DFT results

r2SCAN run on CuBC4N4 (P-43m), (111) surface (remark: may be polar) finished: specific surface energy = 0.39 J/m²
r2SCAN, from the Fermi surface run on WC-type HfS finished: mean plasma energy ħω_p = 1.02 eV